Tl2Cu2MnS4 [#12] by r2SCAN => theoretical band gap 0.00 eV
CdH3SI3 [#6] by HSE06 => theoretical band gap 3.13 eV
Y2RuInC [#123] by r2SCAN => electrons per atom (filled shells, Y 4d) 2.0, band centre from the Fermi level (filled shells, Y 4d) -2.63 eV, electrons per atom (filled shells, Ru 4d) 7.1, band centre from the Fermi level (filled shells, Ru 4d) -2.58 eV, electrons per atom (filled shells, In 5s) 1.2, band centre from the Fermi level (filled shells, In 5s) -6.13 eV
CaYSe2 [#166] by r2SCAN+rVV10 => volume 24.4 Å³/atom